formula & space group & system & method & remark & result \\
\hline
Co2Rh3NiAl6 & Pm & - & DFT (r2SCAN) & - & mass per unit volume 7.237 g cm⁻³; mean nearest-neighbor separation 2.490 Å; lattice constant a 6.567 Å; unit cell dimension b 2.910 Å; c-axis length 8.258 Å; β (conventional cell) 109.8 deg \\
MnVPt6Ni & Fmm2 & - & DFT (PBEsol) & - & mass per unit volume 17.62 g cm⁻³; mean nearest-neighbor separation 2.582 Å; lattice constant a 3.846 Å; unit cell dimension b 11.32 Å; c-axis length 11.56 Å; mean bond length between the V site and its 12 nearest neighbours 2.649 Å \\
Hf5C4S & R-3m & - & DFT (r2SCAN) & - & mass per unit volume 11.95 g cm⁻³; mean nearest-neighbor separation 2.312 Å; lattice constant a 3.335 Å; c-axis length 42.10 Å; mean bond length between the S site and its 6 nearest neighbours 2.677 Å \\
WCu3 & Fm-3m & ε_biax = -2.4% in the (001) plane & DFT (r2SCAN) & - & mass per unit volume 12.34 g cm⁻³; mean nearest-neighbor separation 2.542 Å; shortest Cu nearest-neighbour distance 2.542 Å; longest Cu–X distance (X = first-shell neighbor) 2.542 Å; (001) out-of-plane strain 5.004 % \\
Hf2CoAl4 & Cm & - & DFT (r2SCAN) & - & mass per unit volume 7.576 g cm⁻³; mean nearest-neighbor separation 2.617 Å; lattice constant a 10.36 Å; unit cell dimension b 3.124 Å; c-axis length 7.185 Å; β (conventional cell) 98.98 deg \\
RuPt2AgCu4 & R-3m & - & DFT (r2SCAN) & - & mass per unit volume 13.12 g cm⁻³; mean nearest-neighbor separation 2.575 Å; lattice constant a 4.244 Å; c-axis length 20.77 Å; mean bond length between the Pt site and its 14 nearest neighbours 2.771 Å \\
MnPt15 & Pm-3m & - & DFT (r2SCAN) & - & mass per unit volume 20.00 g cm⁻³; mean nearest-neighbor separation 2.709 Å; lattice constant a 6.278 Å; mean bond length between the Pt site and its 8 nearest neighbours 2.720 Å \\
ReMo2Se4Te2 & P3m1 & - & rev-vdW-DF2 & - & mass per unit volume 7.659 g cm⁻³; mean nearest-neighbor separation 2.600 Å; lattice constant a 3.413 Å; c-axis length 20.40 Å; mean bond length between the Re site and its 6 nearest neighbours 2.526 Å \\
Mn2Pt3 & I4/mmm & - & DFT (r2SCAN) & not the ground state & mass per unit volume 15.32 g cm⁻³; mean nearest-neighbor separation 2.681 Å; lattice constant a 2.881 Å; c-axis length 18.16 Å; mean bond length between the Pt site and its 10 nearest neighbours 2.778 Å \\
VFeCoGa & F-43m & [001] axis strained uniaxially by +1.6% & DFT (PBEsol) & - & mass per unit volume 8.592 g cm⁻³; mean nearest-neighbor separation 2.454 Å; shortest V nearest-neighbour distance 2.454 Å; longest V–X distance (X = first-shell neighbor) 2.454 Å; mean ε_trans -0.711 % \\
TiCo2Al5 & P2/m & - & DFT (r2SCAN) & - & mass per unit volume 4.557 g cm⁻³; mean nearest-neighbor separation 2.649 Å; lattice constant a 4.511 Å; unit cell dimension b 5.574 Å; c-axis length 4.571 Å; β (conventional cell) 107.6 deg \\
ScLuO3 & R-3c & - & DFT (r2SCAN) & - & mass per unit volume 6.630 g cm⁻³; mean nearest-neighbor separation 2.021 Å; lattice constant a 5.658 Å; c-axis length 14.52 Å; mean bond length between the Sc site and its 3 nearest neighbours 1.974 Å \\
TiMo2TaTe8 & Pmm2 & - & r²SCAN+rVV10 & - & mass per unit volume 7.544 g cm⁻³; mean nearest-neighbor separation 2.743 Å; lattice constant a 3.625 Å; unit cell dimension b 13.82 Å; c-axis length 6.332 Å; mean bond length between the Ta site and its 6 nearest neighbours 2.783 Å \\
WRh & Pmma & - & DFT (r2SCAN) & - & mass per unit volume 16.28 g cm⁻³; mean nearest-neighbor separation 2.717 Å; lattice constant a 13.39 Å; unit cell dimension b 2.735 Å; c-axis length 4.790 Å; mean bond length between the W site and its 12 nearest neighbours 2.745 Å \\
PtAu & Pm-3m & - & DFT (r2SCAN) & - & mass per unit volume 19.80 g cm⁻³; mean nearest-neighbor separation 2.775 Å; lattice constant a 3.204 Å; mean bond length between the Pt site and its 8 nearest neighbours 2.775 Å \\
Co4AuSn5 & P4/mmm & - & DFT (r2SCAN) & - & mass per unit volume 10.11 g cm⁻³; mean nearest-neighbor separation 2.748 Å; lattice constant a 3.124 Å; c-axis length 17.28 Å; mean first-shell distance at the Sn site 2.727 Å \\
TiAg & Pm-3m & - & DFT (PBEsol) & - & mass per unit volume 7.657 g cm⁻³; mean nearest-neighbor separation 2.799 Å; lattice constant a 3.232 Å; mean bond length between the Ag site and its 8 nearest neighbours 2.799 Å \\
Zr3NbGa2C2 & P-6m2 & - & DFT (r2SCAN) & - & mass per unit volume 6.756 g cm⁻³; mean nearest-neighbor separation 2.427 Å; lattice constant a 3.276 Å; c-axis length 28.03 Å \\
ordered Cd0.5Zn0.5Te & P3m1 & - & DFT (r2SCAN) & - & mass per unit volume 5.634 g cm⁻³; mean nearest-neighbor separation 2.710 Å; lattice constant a 4.462 Å; c-axis length 29.60 Å; mean bond length between the Te site and its 4 nearest neighbours 2.749 Å \\
C2N2O2Se & Pnma & at 1 GPa & r²SCAN+D3(BJ) & - & mass per unit volume 2.693 g cm⁻³; mean nearest-neighbor separation 1.278 Å; mean first-shell distance at the O site 1.172 Å \\
Pt2AgCu2In & P3m1 & - & DFT (PBEsol) & - & mass per unit volume 13.59 g cm⁻³; mean nearest-neighbor separation 2.638 Å; lattice constant a 4.371 Å; c-axis length 5.466 Å; mean first-shell distance at the Pt site 2.810 Å \\
Sc4NiIn3 & P4/mmm & ↑↓↑↓ spin stacking of (100) planes & DFT (r2SCAN) & - & mass per unit volume 5.854 g cm⁻³; mean nearest-neighbor separation 2.974 Å \\
HfTiC & P4/nmm & - & DFT (r2SCAN) & - & mass per unit volume 10.22 g cm⁻³; mean nearest-neighbor separation 2.444 Å; lattice constant a 3.400 Å; c-axis length 6.704 Å; mean bond length between the C site and its 9 nearest neighbours 2.474 Å \\
Hf4MoSi3 & I4/mcm & - & DFT (r2SCAN) & - & mass per unit volume 10.80 g cm⁻³; mean nearest-neighbor separation 2.660 Å; lattice constant a 10.29 Å; c-axis length 5.188 Å; mean bond length between the Hf site and its 15 nearest neighbours 3.066 Å \\